Computed values

When C14H22Cd2N6O12 (space group P-1) is calculated with r2SCAN+rVV10, the nearest neighbours (O–H) is 0.98 Å, the nearest neighbours (C–H) is 1.08 Å, the nearest neighbours (O–N) is 1.25 Å, the nearest neighbours (C–O) is 1.26 Å, the nearest neighbours (C–N) is 1.33 Å and the nearest neighbours (Cd–N) is 2.23 Å.